First-principles data

Task: estimate the GGA-PBE result for CuPt-ordered InGaSb2 [R3m].
Answer: ΔHf -0.12 eV/atom

Task: estimate the GGA-PBE result for cubic ordered LaSb0.25As0.75 [Pm-3m].
Answer: calculated density 6.011 g/cm3, average nearest-neighbor distance 3.146 Å, unit cell dimension a 6.293 Å and mean distance between the arsenic site and the 6 closest atoms 3.146 Å

Experiment gives BP (zincblende, F-43m) an electron mass of 0.67 m_e (300 K).
Task: estimate the LDA result for hexagonal BP [P-6m2].
Answer: electron band mass 0.32 mₑ

Q: What does PBE+U give for orthorhombic GdNiSn [Pnma]?
A: The ΔHf is -0.63 eV/atom.